In4BiSb3 [P-43m] (+2.4% uniaxial strain along [001], other dimensions held) was studied in MACE-MPA-0 (machine-learned potential), where its energy relative to the unstrained cell equals 3.388 meV/atom and its uniaxial stress, positive in tension equals 1.233 GPa. Within B1WC, tetragonal Ga₄NAs₂Sb [I4̄2m, no. 121] (1 GPa) is found to have a volume of 19.7 Å³ per atom. rhombohedral BeMg₄S₄Te [R3m, no. 160] was studied in DFT-r2SCAN, where its electron effective mass equals 0.28 electron masses. Within DFT-PBEsol, monoclinic CsK₃Au₂Bi₂ [Pm, no. 6] is found to have a formation energy of -0.39 eV per atom. Within DFT-HSE06, cubic Cs₂NaZnF₆ [Fm3̄m, no. 225] is found to have a volume of 17.0 Å³ per atom. Within r2SCAN+rVV10, rhombohedral MgPb₄S₅ [R3̄m, no. 166] is found to have a formation energy of -0.89 eV per atom. Within SevenNet-l3i5 (machine-learned potential), tetragonal HfSiO₄ (hafnium silicate) [I4₁/amd, no. 141] (+1.5% strain applied along the [001] axis) is found to have an energy relative to the unstrained cell of 2.689 meV/atom and a uniaxial stress, positive in tension of 5.202 GPa. Within PET-OMat-S (machine-learned potential), monoclinic Cd₂SSe [Cm, no. 8] is found to have a formation energy of -0.63 eV per atom. Ga3AlSbAs3 [Pmm2] was studied in DFT-PBEsol, where its bulk modulus equals 64 GPa. Within r2SCAN+rVV10, triclinic LuBr₂Cl [P1, no. 1] is found to have a formation energy of -2.41 eV per atom. Within BLYP, 2H-gallium phosphide is found to have a lowest optical phonon at the zone centre (negative if imaginary) of 81.12 cm⁻¹. Within DFT-r2SCAN, Cs2K3NaH4F2 [C2] (+0.5% biaxial strain in the (001) plane) is found to have an energy relative to the unstrained cell of 0.113 meV/atom and a mean in-plane stress, positive in tension of 0.152 GPa. Within DFT-PBEsol, tetragonal LaScCu₂ [P4/mmm, no. 123] (lattice fixed to that of LaScZn₂) is found to have a lowest optical phonon at the zone centre (negative if imaginary) of 61.65 cm⁻¹. rhombohedral KHBr₂ [R3̄m, no. 166] was studied in vdW-DF-cx (remark: without LO-TO splitting), where its highest zone-center phonon equals 1079 cm⁻¹. Within SG4, tetragonal Zr₄Ag [I4/mmm, no. 139] is found to have a density of states within about 0.2 eV of the Fermi level of 0.871 states/eV per atom. Within DFT-HSE06, tetragonal B₂PN [P4̄m2, no. 115] is found to have a lowest optical phonon at the zone centre (negative if imaginary) of 433.3 cm⁻¹. zincblende boron nitride (+1.2% strain applied along the [111] axis) was studied in DFT-r2SCAN, where its theoretical band gap equals 4.94 eV. Measurements on unstrained BN (zincblende, F-43m) find a band gap of 6.4 eV (300 K, indirect). Within HISS+SOC, monoclinic Ca₂Pb₃O₈ [C2/m, no. 12] is found to have a theoretical band gap of 3.18 eV. Within DFT-r2SCAN, cubic Ba₂LuPdO₆ [Fm3̄m, no. 225] is found to have a density of states within about 0.2 eV of the Fermi level of 0.956 states/eV per atom. Within DFT-PBEsol, cubic Ba₂ZrTiO₆ [Fm3̄m, no. 225] (remark: doubtful: two programs disagree under PBEsol) is found to have a static dielectric constant of 115.7. Within r2SCAN+D4, rhombohedral MgHgZn₂S₄ [R3m, no. 160] (ε_biax = +2.4% in the (0001) plane, all other strains zero) is found to have a theoretical smallest direct gap of 1.305 eV. Within DFT-r2SCAN, trigonal Fe₃Al₂Ge [P3̄m1, no. 164] (lattice fixed to that of Fe₃Al₂Si) is found to have a density of states within about 0.2 eV of the Fermi level of 0.772 states/eV per atom, a spin polarisation near the Fermi level of -64.13 % and a largest spin moment on one atom of 0.681 μB. RaSnF6 [R-3] was studied in DFT-r2SCAN, where its electron effective mass equals 0.56 electron masses. tetragonal Cs₂VF₄ [I4/mmm, no. 139] was studied in DFT-r2SCAN, where its volume equals 19.1 Å³ per atom. Within PET-OMAD-S (machine-learned potential), tetragonal Li₂AlInSe₄ [I4̄, no. 82] is found to have a volume of 24.3 Å³ per atom. tetragonal ZrCoSi [P4/nmm, no. 129] was studied in DFT-r2SCAN, where its lattice constant a equals 3.738 Å, its lattice constant c equals 6.398 Å, its density equals 6.622 g/cm³, its mean distance to the nearest neighbour equals 2.458 Å and its mean distance from Zr to its 9 nearest neighbours equals 2.798 Å. VZn2 [P6/mmm] (on the lattice of VCu2) was studied in DFT-r2SCAN, where its Drude plasma energy (along c) equals 7.071 eV, its resistivity times mean free path, ρλ (mean over directions) equals 10.15 10⁻¹⁶ Ω m², its resistivity times mean free path, ρλ (in the basal plane) equals 18.91 10⁻¹⁶ Ω m² and its resistivity times mean free path, ρλ (along c) equals 5.266 10⁻¹⁶ Ω m². monoclinic Na₂TlInBr₄ [P2/m, no. 10] was studied in N12-SX, where its theoretical band gap equals 3.41 eV. Within DFT-r2SCAN, trigonal Cu₂In₃ [P3̄m1, no. 164] is found to have a volume of 19.3 Å³ per atom. Within DFT-HSE06, tetragonal Hf₂MoAg [P4/mmm, no. 123] is found to have a volume of 19.3 Å³ per atom. Within AM05, La2CoNiSe6 [R-3] is found to have a density of states within about 0.4 eV of the Fermi level of 0.639 states/eV per atom. Within DFT (LDA), PtP2 [C2/c] (remark: doubtful: the gap is so narrow that the bands may be crossed or inverted) is found to have a theoretical smallest direct gap of 0.205 eV.